When an ordered monolayer of the phosphonic acid C4H11O3P (R-PO(OH)2 → RPO3* + H2, R = butyl) on clean Cu(100) (molecular coverage 5.26 nm⁻², 2 per periodic cell) is calculated with optB88-vdW on rev-vdW-DF2 geometries (remark: not checked against measurements), the monolayer formation energy per molecule from the uncoated substrate and the vapor (negative values favorable) is -0.86 eV.